Relaxed structures from a DFT study of the reaction N-H* + Al2Me6 → N-Al2Me5* + CH4 (first ligand exchange) on β-Si3N4(0001) with 6.0 NH2 and 6.0 NH per nm²

They can include metastable forms, forms that only their symmetry keeps from distorting, and reference structures, such as a clean host or a free molecule. Many lattices were held, and may come from another functional. Learned potentials proposed many of the starting structures, and made any amorphous part.

A slab (2 Al, 5 C, 59 H, 69 N and 45 Si atoms), relaxed in r2SCAN+rVV10 with the first 60 atoms held:
180
Lattice="13.1581 0 0 -6.5791 11.3953 0 0 0 27.5" pbc="T T F"
H 10.907 0.976 6
H 6.859 1.361 6
H 1.971 1.461 6
H 4.328 4.775 6
H 0.28 5.159 6
H 8.55 5.26 6
H -2.251 8.573 6
H 6.859 8.958 6
H 1.971 9.058 6
H 4.546 1.866 6.36
H -0.657 2.727 6.36
H 9.268 3.005 6.359
H -2.033 5.664 6.36
H 5.922 6.525 6.36
H 2.69 6.803 6.359
H 4.546 9.463 6.36
H -0.657 10.323 6.36
H -3.89 10.602 6.359
N 8.772 0 7.197
Si 10.487 0.212 7.197
Si 7.731 1.378 7.197
Si 1.52 2.207 7.197
N -0.203 2.392 7.197
N 4.609 2.426 7.197
N 8.752 2.779 7.197
N 2.193 3.798 7.197
Si 3.908 4.011 7.197
Si 1.152 5.177 7.197
Si 8.099 6.006 7.197
N -1.97 6.225 7.197
N 6.376 6.19 7.197
N 2.173 6.577 7.197
N -4.386 7.597 7.197
Si -2.672 7.809 7.197
Si 7.731 8.975 7.197
Si 1.52 9.804 7.197
N -0.203 9.989 7.197
N 4.609 10.023 7.197
N -4.406 10.375 7.197
N 4.386 0 8.649
N 10.985 1.02 8.649
N 1.97 1.372 8.649
N 6.782 1.406 8.649
Si 5.059 1.591 8.649
Si -1.152 2.42 8.649
Si 9.251 3.586 8.649
N -2.193 3.798 8.649
N 4.406 4.818 8.649
N 0.203 5.205 8.649
N 8.549 5.171 8.649
Si -1.52 5.39 8.649
Si 5.427 6.218 8.649
Si 2.672 7.384 8.649
N 4.386 7.597 8.649
N -2.173 8.617 8.649
N 1.97 8.969 8.649
N 6.782 9.003 8.649
Si 5.059 9.188 8.649
Si -1.152 10.017 8.649
Si -3.908 11.183 8.649
N 8.772 0 10.133
Si 10.492 0.2 10.101
Si 7.738 1.39 10.102
Si 1.507 2.209 10.098
N -0.218 2.392 10.092
N 4.617 2.414 10.093
N 8.762 2.791 10.095
N 2.191 3.8 10.134
Si 3.913 3.999 10.102
Si 1.157 5.191 10.107
Si 8.084 6.007 10.101
N -1.96 6.212 10.094
N 6.359 6.19 10.095
N 2.179 6.592 10.095
N -4.386 7.597 10.133
Si -2.665 7.798 10.101
Si 7.738 8.987 10.102
Si 1.506 9.804 10.103
N -0.219 9.989 10.094
N 4.617 10.011 10.094
N -4.399 10.388 10.093
N 1.954 1.375 11.547
Si -1.162 2.406 11.55
N 4.387 0.002 11.648
N 10.99 1.003 11.555
N 6.795 1.421 11.556
Si 5.076 1.59 11.555
Si 9.246 3.602 11.556
N 4.407 4.803 11.555
N 0.218 5.221 11.566
N 8.53 5.174 11.555
Si -1.502 5.387 11.554
Si 5.413 6.207 11.556
Si 2.666 7.4 11.558
N 4.385 7.598 11.648
N -2.168 8.603 11.553
N 1.953 8.974 11.558
N 6.791 9.017 11.553
Si 5.073 9.185 11.556
Si -1.162 10.008 11.556
Si -3.911 11.197 11.553
N -2.19 3.798 11.654
N -0.146 2.413 12.928
N 4.563 2.458 12.934
N 8.755 2.723 12.937
N 6.418 6.213 12.938
N -2.041 6.255 12.929
N 2.179 6.523 12.94
N -0.156 10.018 12.937
N 4.561 10.053 12.938
N -4.406 10.317 12.932
Si 10.476 0.23 13.019
Si 7.721 1.363 13.02
Si 1.553 2.207 13.011
Si 3.899 4.03 13.022
Si 1.15 5.163 13.042
Si 8.111 6.008 13.016
Si -2.695 7.835 13.015
Si 7.714 8.96 13.018
Si 1.539 9.807 13.022
N 8.774 0.003 13.186
N 2.193 3.798 13.193
N 8.763 7.598 13.179
H 4.136 1.821 13.61
H 9.51 2.683 13.623
H -0.511 3.082 13.6
H -2.504 5.625 13.589
H 2.932 6.492 13.628
H 6.079 6.893 13.621
H 4.141 9.419 13.62
H -3.644 10.263 13.61
H -0.496 10.697 13.62
H -0.557 5.972 14.209
N 10.944 1.139 14.424
N 6.715 1.293 14.42
N 2.136 1.359 14.387
N 4.337 4.93 14.428
N 0.136 5.244 14.434
N 8.685 5.172 14.417
N -2.253 8.736 14.416
N 6.713 8.881 14.423
N 2.1 8.975 14.427
H 1.872 0.393 14.518
H 11.945 1.259 14.531
H 6.039 2.035 14.549
H 8.363 4.224 14.558
H 5.316 5.131 14.576
H 1.782 8.025 14.567
H -1.279 8.952 14.572
H 6.044 9.625 14.567
H 10.539 0.789 15.285
H 7.195 1.071 15.282
H 2.161 1.865 15.258
H 3.879 4.637 15.28
H 8.651 5.708 15.275
H -2.733 8.495 15.273
H 7.205 8.657 15.278
H 2.049 9.513 15.283
Al -0.329 4.593 16.015
H 0.197 2.141 16.338
H -2.196 6.303 16.392
H -5.196 10.66 16.358
C 0.517 3.037 16.888
H 1.609 3.071 16.922
C -1.811 5.444 16.949
H 2.726 0.15 17.091
H -2.641 4.74 17.087
H 4.95 11.149 17.118
C -4.803 11.044 17.306
H 11.145 1.32 17.849
H 0.126 3.037 17.912
H -1.529 5.792 17.95
H -4.551 10.166 17.919
C 11.713 0.392 17.99
Al 0.47 0.727 18.297
H 4.68 11.283 18.853
H 2 2.059 19.905
C 1.038 1.542 19.987
H 0.316 2.257 20.397
H 1.172 0.765 20.752
